DFT results

Q: What does r2SCAN give for the (10-14) AuHf2(PO4)3 surface in No. 167 (remark: perhaps lowered by a distortion)?
A: The surface formation energy is 0.67 J/m2.

Task: estimate the r2SCAN result for the (112) ZrRhGe surface in No. 62.
Answer: surface formation energy 1.85 J/m2

Task: estimate the r2SCAN result for the (101) Ba10CuB5N12 surface in No. 123 (remark: may be polar).
Answer: surface formation energy 0.68 J/m2

Task: estimate the r2SCAN+rVV10 result for the (301) thallium gallium ditelluride surface in No. 140.
Answer: surface formation energy 0.37 J/m2

Q: What does r2SCAN+rVV10 give for the (20-1) AsSBr surface in No. 14?
A: The surface formation energy is 0.19 J/m2.

Q: What does r2SCAN give for the (010) surface of La3Sc5O12 in Pm?
A: The surface formation energy is 1.30 J/m2.

Q: What does PBEsol give for the (111) surface of MgAuCd in F-43m?
A: The surface formation energy is 0.69 J/m2.

Task: estimate the r2SCAN result for the (01-13) LaAl2Ge2 surface in No. 164.
Answer: surface formation energy 0.79 J/m2

Q: What does r2SCAN give for the (10-13) YbAgSn surface in No. 187?
A: The surface formation energy is 0.90 J/m2.

Q: What does r2SCAN give for the (012) V5GaC2 surface in No. 71?
A: The surface formation energy is 2.72 J/m2.

Task: estimate the r2SCAN result for the (130) surface of LuGe2 in Cmcm.
Answer: surface formation energy 1.06 J/m2

Q: What does r2SCAN give for the (11-24) hexagonal MnPtGa surface?
A: The surface formation energy is 1.37 J/m2.

Q: What does r2SCAN+rVV10 give for the (01-11) surface of K2TeO3 in P-3 (remark: perhaps lowered by a distortion)?
A: The surface formation energy is 0.38 J/m2.

Task: estimate the r2SCAN result for the (010) Dy3Ni3Cu surface in No. 63 (no spin).
Answer: surface formation energy 1.35 J/m2

Q: What does r2SCAN give for the (011) LiScHf4Zr15O39 surface in No. 1?
A: The surface formation energy is 1.28 J/m2.

Q: What does r2SCAN give for the (320) MgBeSe2 surface in No. 33?
A: The surface formation energy is 0.46 J/m2.